{"compound": "Si(110) covered by Er", "method": "DFT-r2SCAN", "interfacial energy [J/m²]": -1.10}
{"compound": "TaN on β-Ga2O3(-201)", "method": "DFT-r2SCAN", "interfacial energy [J/m²]": -1.31}
{"compound": "c-BN(001) covered by TaN", "method": "DFT-r2SCAN", "interfacial energy [J/m²]": 1.62}
{"compound": "AlGaN2(0001) covered by Yb3Ge5", "method": "DFT-r2SCAN", "interfacial energy [J/m²]": 1.27}
{"compound": "AlN(000-1) covered by Tm", "method": "DFT-r2SCAN", "interfacial energy [J/m²]": 0.05}
{"compound": "AlGaN2(0001) covered by Ga", "method": "DFT-r2SCAN", "interfacial energy [J/m²]": 0.98}
{"compound": "InP(001) covered by TaN", "method": "DFT-r2SCAN", "interfacial energy [J/m²]": 0.93}
{"compound": "ZnO(000-1) covered by Fe2As", "method": "DFT-r2SCAN", "interfacial energy [J/m²]": 1.26}
{"compound": "Si(111) covered by AuSb2", "method": "DFT-r2SCAN", "interfacial energy [J/m²]": 0.55}
{"compound": "InAlAs2(001) covered by Hf2Au", "method": "DFT-r2SCAN", "interfacial energy [J/m²]": 0.41}
{"compound": "Zn on GaSb(001)", "method": "DFT-r2SCAN", "interfacial energy [J/m²]": 0.51}
{"compound": "AlGaAs2(001) covered by ScCu2Ga", "method": "DFT-r2SCAN", "interfacial energy [J/m²]": 0.23}
{"compound": "GaN(0001) covered by Lu", "method": "DFT-r2SCAN", "interfacial energy [J/m²]": -3.98}
{"compound": "In2AsP(001) covered by Nb3Ir", "method": "DFT-r2SCAN", "interfacial energy [J/m²]": 0.39}
{"compound": "Ga2AsSb(110) covered by Yb", "method": "DFT-r2SCAN", "interfacial energy [J/m²]": -2.06}
{"compound": "GaAs(110) covered by PdSn3", "method": "DFT-r2SCAN", "interfacial energy [J/m²]": 0.62}